Computed values

Ag4Ga3 [No. 148] | r²SCAN | colour CIELAB (L*) 90 | colour CIELAB (a*) 1 | colour CIELAB (b*) 1 | colour CIELAB (C*) 1
C19H17BrO2 [P-1] | r²SCAN+rVV10 | field gradient Vzz (Br) 74.1 ×10²¹ V/m² | field gradient's asymmetry (Br) 0.14 | quadrupole coupling size (Br) 553 MHz | highest NQR line (Br) 277 MHz
KNaCoCl4 [P21/m] | r²SCAN+U+rVV10 | mean Bader charge (K) 0.87 e | mean Bader charge (Na) 0.89 e | mean Bader charge (Co) 1.20 e | mean Bader charge (Cl) -0.74 e
PuSn2Sb [No. 123] | r²SCAN+rVV10 | absorption of a small sphere in water (400 to 700 nm) 13 μm²/μm³ | absorption of a small sphere in water (700 to 1350 nm) 3.0 μm²/μm³
FeNi2 [No. 62] | r²SCAN | resistivity times mean free path along worst axis 12.8 ×10⁻¹⁶ Ω m² | spin polarisation of current 83 %
telluronevskite (Bi3TeSe2) | r²SCAN+rVV10 | permittivity at 633 nm (ε1) 26 | permittivity at 633 nm (ε2) 24
Rb2CdSnSe4 [I-42m] | r²SCAN+rVV10 | electrons per atom (filled shells, Rb 4p) 6.0 | band centre from the valence band top (filled shells, Rb 4p) -10.31 eV | electrons per atom (filled shells, Cd 4d) 10 | band centre from the valence band top (filled shells, Cd 4d) -7.61 eV | electrons per atom (filled shells, Sn 5s) 1.3 | band centre from the valence band top (filled shells, Sn 5s) -7.39 eV
LuNiGa [No. 62] | r²SCAN | electrons per atom (filled shells, Ga 4s) 1.1 | band centre from the Fermi level (filled shells, Ga 4s) -6.83 eV | electrons per atom (filled shells, Ga 4p) 2.5 | band centre from the Fermi level (filled shells, Ga 4p) -2.65 eV
Co4GeN [No. 15] | r²SCAN | formation energy 0.1 eV/atom
InTaF6 [No. 1] | r²SCAN | energy above hull 0.0 meV/atom | cohesive energy 5.09 eV/atom | density 5.21 g/cm³ | formation energy with spin-orbit coupling -3.127 eV/atom
CaCuAgSi2 [I-4m2] | r²SCAN | absorption of a small sphere in water (400 to 700 nm) 18 μm²/μm³ | absorption of a small sphere in water (700 to 1350 nm) 10 μm²/μm³
CaAlPaO5 [No. 15] | r²SCAN | electron density of states mass 27 m_e | effective density of conduction states at 300 K 3.6e+21 per cm³ | distance to the next conduction band 0.00 eV | hole mass 3.1 m_e | hole density of states mass 7.0 m_e | effective density of valence states at 300 K 4.7e+20 per cm³